Simulation summary

tetragonal RuUAsO [P4/nmm] | DFT (r2SCAN) | calculated energy gap including spin-orbit interaction 0.00 eV
HfPd2Au [P4/mmm] | DFT (r2SCAN) | calculated energy gap including spin-orbit interaction 0.00 eV
trigonal Y$_3$PTe$_2$ [P-3m1] | hybrid DFT (HSE06) | calculated energy gap including spin-orbit interaction 0.00 eV
monoclinic Bi$_2$AgPd$_6$ [C2/m] | DFT (r2SCAN) | calculated energy gap including spin-orbit interaction 0.00 eV
tetragonal Ir$_8$Co [I4/mmm] | DFT (r2SCAN) | calculated energy gap including spin-orbit interaction 0.00 eV
hexagonal Bi$_3$Y$_2$La$_3$ [P6$_3$/mcm] | r²SCAN+rVV10 | calculated energy gap including spin-orbit interaction 0.00 eV
Sc3HfSi8 [Pmm2] | DFT (r2SCAN) | calculated energy gap including spin-orbit interaction 0.00 eV
rhombohedral Al$_3$Au$_4$Sc [R-3m] | DFT (r2SCAN) | calculated energy gap including spin-orbit interaction 0.00 eV
trigonal PtCo$_2$Te$_6$ [P-31m] | hybrid DFT (HSE06) | calculated energy gap including spin-orbit interaction 0.00 eV
tetragonal Sn$_2$AgMgBa [I-4m2] | DFT (r2SCAN) | calculated energy gap including spin-orbit interaction 0.00 eV
Ru2CrSn [Fm-3m] | DFT (r2SCAN) | calculated energy gap including spin-orbit interaction 0.00 eV
orthorhombic ordered Hf$_{2.5}$Ti$_{2.5}$Sn$_3$ [Amm2] | DFT (r2SCAN) | calculated energy gap including spin-orbit interaction 0.00 eV
orthorhombic Ru$_6$Nb$_5$Ta [Cmmm] | DFT (r2SCAN) | calculated energy gap including spin-orbit interaction 0.00 eV
WMo2 [Cmcm] | DFT (r2SCAN) | calculated energy gap including spin-orbit interaction 0.00 eV
SnTa3S8 [P63mc] | hybrid DFT (HSE06) | calculated energy gap including spin-orbit interaction 0.00 eV
tetragonal AuPdNbTa [P4mm] | DFT (r2SCAN) | calculated energy gap including spin-orbit interaction 0.00 eV